First-principles data

Calculations on Ir$_{2}$Si in Pnma (at 600 K) with r2SCAN meta-GGA yield a frequency below which phonons contribute 50% of κ$_{L}$ of 68 cm-1 and a frequency below which phonons contribute 90% of κ$_{L}$ of 149 cm-1.

With r2SCAN+rVV10, we obtain for BiS$_{6}$Y$_{3}$ in R-3 (at 600 K) a frequency below which phonons contribute 50% of κ$_{L}$ of 32 cm-1 and a frequency below which phonons contribute 90% of κ$_{L}$ of 111 cm-1.